Compound	Symmetry	Case	Theory	Result
Sc2PdAu	P4/mmm, No. 123	-	HSE12s	density of states within about 0.4 eV of the Fermi energy 0.531 states/eV per atom
iron distannide (FeSn2)	Fmmm, No. 69	As_Fe, substituted fraction x = 1/12	DFT-LDA	density of states within about 0.4 eV of the Fermi energy 0.749 states/eV per atom; DOS spin polarization near EF 1.26 %; cell spin magnetic moment 1.497 Bohr magnetons; largest local magnetic moment (spin contribution) 1.811 Bohr magnetons
D022 niobium trialuminide	I4/mmm, No. 139	Mg_Al (site 1 of 2), substituted fraction x = 1/27	HISS	density of states within about 0.4 eV of the Fermi energy 0.169 states/eV per atom
Ba2La2SiGe3	Cm	-	MS-B86bl	density of states within about 0.4 eV of the Fermi energy 0.658 states/eV per atom
RhPtPd2Ga2	Pmc21, No. 26	-	HSE	density of states within about 0.4 eV of the Fermi energy 0.330 states/eV per atom
TiAgCuAl	F-43m	-	DFT-LDA	density of states within about 0.4 eV of the Fermi energy 0.613 states/eV per atom
Ca2Au4Ga3Sn	C222	Zn substituting for Au (site 3 of 3), 1 in 12	r²SCAN+SOC	density of states within about 0.4 eV of the Fermi energy 0.377 states/eV per atom
CaRh2GeP	I4mm, No. 107	In_Ge, 20% In-doped	mBEEF	density of states within about 0.4 eV of the Fermi energy 0.425 states/eV per atom
A15 Cr3Rh	-	Lu_Rh, 12.5% Lu-doped	GGA-PBEsol	density of states within about 0.4 eV of the Fermi energy 1.334 states/eV per atom; DOS spin polarization near EF 0.66 %; largest local magnetic moment (spin contribution) 0.107 Bohr magnetons
TaNb5C3	R3	neutral Nb vacancy (site 2 of 3), 36-atom cell	r²SCAN	density of states within about 0.4 eV of the Fermi energy 0.491 states/eV per atom
K2Sc2Bi2Se	I4/mmm	neutral Se vacancy, 35-atom cell	HISS	density of states within about 0.4 eV of the Fermi energy 0.162 states/eV per atom
ScZrRuIr	F-43m, No. 216	Nb_Sc, substituted fraction x = 1/8	HSE	density of states within about 0.4 eV of the Fermi energy 0.412 states/eV per atom
IrCu7	Fm-3m, No. 225	C_i^0, 32-atom simulation cell	r²SCAN+SOC	density of states within about 0.4 eV of the Fermi energy 0.360 states/eV per atom
Y2BiO2	I4/mmm	-	GGA-PBEsol	density of states within about 0.4 eV of the Fermi energy 0.119 states/eV per atom
Pd2In3	P-3m1, No. 164	Pb_In (6-fold site), substituted fraction x = 1/18	vdW-DF-cx	density of states within about 0.4 eV of the Fermi energy 0.299 states/eV per atom
LaNi3GaB	P-31m	neutral Ni-on-B antisite, 36-atom cell	r²SCAN	density of states within about 0.4 eV of the Fermi energy 0.595 states/eV per atom
D022 tantalum trialuminide	-	Ag_Ta, substituted fraction x = 1/9	GGA-PBEsol	density of states within about 0.4 eV of the Fermi energy 0.238 states/eV per atom
HfZr6N7	C2/m, No. 12	-	BEEF-vdW	density of states within about 0.4 eV of the Fermi energy 0.323 states/eV per atom
Ca2Ir4ZnGa3	P-4m2	neutral Ir vacancy (site 2 of 3), 40-atom cell	vdW-DF-cx	density of states within about 0.4 eV of the Fermi energy 0.404 states/eV per atom
Nb5Si3	P63/mcm	As substituting for Si, 1 in 12	r²SCAN	density of states within about 0.4 eV of the Fermi energy 0.579 states/eV per atom
Ru2B3	P63/mmc	Cl substituting for B (6-fold site), 1 in 24	HSE	density of states within about 0.4 eV of the Fermi energy 0.209 states/eV per atom
ZrTiTaGe2	Cmmm	-	WC	density of states within about 0.4 eV of the Fermi energy 0.526 states/eV per atom
Ni3Pt	P63/mmc, No. 194	-	DFT-LDA	density of states within about 0.4 eV of the Fermi energy 1.726 states/eV per atom; DOS spin polarization near EF -51.16 %; largest local magnetic moment (spin contribution) 0.662 Bohr magnetons
Nb3Ru	Pm-3n, No. 223	-	HSE	density of states within about 0.4 eV of the Fermi energy 0.540 states/eV per atom